According to PET-MAD-S 1.6+D3(BJ) (machine-learned potential), an isolated sheet of Zr2TiS6 (space group C2/m, no. 12) (1 layer thick) has a cleavage energy of 0.4 J/m². At the PBEsol level, neutral Pt_Sn in Pt7Sn (space group Fm-3m, no. 225) (32-site supercell) shows a density of states within about 0.4 eV of the Fermi level of 1.146 states/eV per atom. According to HSE06, N_O (site 8 of 8) in Al2TaNbO8 (space group Cm, no. 8) (6.25% N-doped) has a theoretical widest gap near the Fermi level of 2.563 eV, a theoretical gap between filled and empty levels of 2.563 eV, a net spin moment of the cell of 1 μB and a largest spin moment on one atom of 0.595 μB. At the DD-r²SCANH level, Sr3Gd4O9 (space group R3) shows a theoretical widest gap near the Fermi level of 5.497 eV, a theoretical gap between filled and empty levels of 5.497 eV and a largest spin moment on one atom of 6.944 μB. According to PBEsol, AgPd7Al (space group Imm2) has a volume of 15 Å³ per atom. At the PBEsol level, Ta2CoNi5Al4 (space group I4/mmm, no. 139) shows a volume of 12 Å³ per atom. At the r²SCAN+SOC level, the (1 0 0) surface of WMo10 (space group C2/m, no. 12) (9.5 Å thick) (remark: doubtful: it includes the strain energy of another functional's geometry) shows a surface energy of 3.3 J/m². At the vdW-DF-cx level, Si_C in Zr3AlC2 MAX phase (space group P63/mmc, no. 194) (1-in-16 replacement) shows a density of states within about 0.4 eV of the Fermi level of 0.321 states/eV per atom.